Computed values

ordered Ga0.75Al0.25Sb [P3m1]; r2SCAN+D3(BJ); E_f -0.2 eV per atom
Mg5HgO6 [P-3m1]; DFT (r2SCAN); E_f -2.5 eV per atom
Cu2CdPbS2Se2 [Fmm2]; DFT (LDA) (remark: doubtful: it includes the strain energy of another functional's geometry); E_f -0.3 eV per atom
ordered Hg0.5Zn0.5S [R3m]; hybrid DFT (HSE06); E_f -0.6 eV per atom
ZrCu2Ga [Fm-3m]; DFT (LDA); E_f -0.3 eV per atom
V2MoS5Te [P3m1]; DFT (LDA) (remark: doubtful: it includes the strain energy of another functional's geometry); E_f -0.9 eV per atom
Ag2IrCuAl2 [F222]; DFT-PBEsol; E_f -0.1 eV per atom
Ta2VMo2 [R-3m]; RPA@r2SCAN; E_f -0.1 eV per atom
MgAg2SiSe2S2 [Pc]; DFT-PBEsol; E_f -0.6 eV per atom
Al2B2NAs3 [Cm]; DFT-PBEsol; E_f -0.1 eV per atom
Pt2CuGa [Cmmm]; hybrid DFT (HSE06) (remark: doubtful: it includes the strain energy of another functional's geometry); E_f -0.6 eV per atom
SrYIr4 [F-43m]; DFT-PBEsol; E_f -0.5 eV per atom